DFT results

r2SCAN meta-GGA gives Sc3Ni6Zn2In [Immm] a formation energy per atom of -0.42 eV/atom.